Computed values

1. NaInTe2 (space group I4/mcm): DFT (PBEsol) formation energy per atom -0.56 eV atom⁻¹
2. 2H-Si0.5Ge0.5: MS2 (remark: doubtful: it includes the strain energy of another functional's geometry) formation energy per atom 0.06 eV atom⁻¹